transition-state theory on r²SCAN+rVV10 predicts that H2O adsorbed on a full inhibitor layer of trimethoxy(propyl)silane (bound by Si(nPr)(OMe)3 + H* → SiC5H13O2* + CH4O; 2.8 per nm²) on a-SiO2 (4.1 OH/nm²) (A = 1.45 nm², P = 10 Pa) (remark: this method missed its lab check on layers' densities and losses; one patch of a glass that a learned potential made; the slab has a lower form) has a log10 θeq of the intact molecule at 250 °C, neglecting reactions of -7.9.